Calculated properties

CaSi2 in R-3m, Ca-Si divacancy by DFT-r2SCAN (remark: this method missed its lab check on diffusion in compounds; a lower path may exist; uses lower magnetic states in which it wasn't relaxed) -> Em along c 3.05 eV, c-axis diffusion activation energy Q, E_f + Em, stoichiometric composition at 300 °C 5.21 eV
diffusion of the Mo vacancy along the (103)[010] symmetric tilt grain boundary in C11b MoSi2 by DFT-PBEsol (remark: not checked against measurements) -> barrier height for diffusive migration along [010] 4.17 eV, barrier height for diffusive migration along [-301] 6.98 eV, lowest-direction migration energy relative to bulk -1.45 eV, migration barrier in the easiest direction minus the bulk's, plus the segregation energy -2.33 eV
WSi2 in I4/mmm, no. 139, vacancy-assisted Pt migration, substituting for Si, as a complex with a vacant Si site by RPBE on r²SCAN geometries (remark: not checked against measurements; activation energies built on it missed their lab check) -> migration barrier within the (001) plane 0.53 eV, upper bound on the migration barrier for three-dimensional diffusion 2.39 eV, E_saddle,max (solute hops) − E_min (solute–vacancy pair) 0.31 eV
α-Al, Si–vacancy pair moving on the Al sublattice, path: the lowest for long-range travel by DFT-r2SCAN -> Em 0.70 eV
Si vacancy on the Ca/Si-terminated (001) surface of CrB-type CaSi, ideal bulk termination by DFT-r2SCAN (remark: this method missed its lab check on pure metals' adatoms; may not be converged with the cell's size; uses lower magnetic states in which it wasn't relaxed; this ideal face wouldn't be stable in equilibrium) -> Em∥, migration barrier in the [100] direction 1.68 eV, migration barrier across [100] 1.68 eV
Au vacancy on Al-terminated P21/m AuAl(001), ideal truncation of the bulk, most favorable termination, lattice angle β = 92° by DFT-r2SCAN (remark: this method missed its lab check on pure metals' adatoms; its lowest form is Au vacancy plus Al on Au's site plus Au on Al's site; a lower path may exist; may depend on the cell's size; may not be converged with the cell's size; this ideal face wouldn't be stable in equilibrium) -> migration barrier across [010] 1.15 eV, TS energy across [010] relative to the unreconstructed defect 0.46 eV
TaSi2 in P6_222, no. 180, Mn_i migration by DFT-r2SCAN (remark: not checked against measurements) -> energy barrier for migration parallel to [001] 2.17 eV, 3D migration barrier 2.32 eV, highest saddle-point energy along the Mn diffusion path relative to bulk Mn 4.54 eV
diffusion of the interstitial H along the Σ19 (331)[1-10] symmetric tilt grain boundary in diamond-cubic Si, in the +1 charge state by DFT-r2SCAN (remark: not checked against measurements; no finite-size charge correction) -> barrier height for diffusive migration along [1-10] 0.71 eV, barrier height for diffusive migration along [11-6] 0.89 eV, lowest-direction migration energy relative to bulk 0.23 eV
diffusion of the Al vacancy along the coincidence interface of RhAl(110) with O-terminated α-quartz SiO2(0001), near-coincidence 10:6 cell, rotated through 0°, SiO2 layer under 0.9% and -1.1% in-plane strain by RPBE (remark: the same calculation in r2SCAN missed its lab check; an idealized interface; metastable, as the host can rebuild around the defect) -> barrier height for diffusive migration along [001] 1.55 eV, barrier height for diffusive migration along [1-10] 2.02 eV, lowest-direction migration energy relative to bulk -0.41 eV, migration barrier in the easiest direction minus the bulk's, plus the segregation energy 0.67 eV
MoN in Pnma, no. 62, vacancy-assisted Co migration, substituting for Mo, with an Mo vacancy partner, cell setting b < c < a by RPBE on r²SCAN geometries (remark: not checked against measurements; the perfect host can distort, which makes this less sure; activation energies built on it missed their lab check) -> energy barrier for migration parallel to [010] 2.14 eV, upper-bound migration barrier for diffusion in the (100) plane 2.54 eV, E_saddle,max (solute hops) − E_min (solute–vacancy pair) 0.92 eV
wurtzite GaN in P6_3mc, no. 186, B_i migration, path: the lowest for long-range travel within one plane, charge +3 by DFT-HSE06 (remark: not checked against measurements) -> Em 1.34 eV
ZrN in Fm-3m, no. 225, V_Zr migration, diffusion of a constituent element by DFT-r2SCAN (remark: not checked against measurements; activation energies built on it missed their lab check) -> 3D migration barrier 4.45 eV
fcc Cu, V_Cu migration, path: a nearest-neighbour hop by RPBE -> Em 0.69 eV
diffusion of the Al self-interstitial in bulk CsCl-type IrAl by RPBE (remark: not checked against measurements) -> migration energy barrier 0.50 eV
NiSi in Pnma, no. 62, Fe_i migration, lattice parameters b < a < c by PBEsol on r²SCAN geometries (remark: not checked against measurements) -> energy barrier for migration parallel to [010] 2.57 eV, migration barrier within the (100) plane 2.76 eV, 3D migration barrier 3.47 eV, highest saddle-point energy along the Fe diffusion path relative to bulk Fe 3.32 eV, energy cost of the true interstitial over the most stable form, where it replaces a host atom on its site 0.90 eV, interstitial migration energy Em along a path that never takes a substitutional site 2.56 eV
Ru vacancy on the (11-21) surface of hcp Ru, ideal bulk termination by DFT-PBEsol (remark: the same calculation in r2SCAN missed its lab check on pure metals' adatoms; this ideal face wouldn't be stable in equilibrium; the path runs obliquely to this direction) -> Em∥, migration barrier in the [1-10] direction 1.34 eV, migration barrier across [1-10] 1.34 eV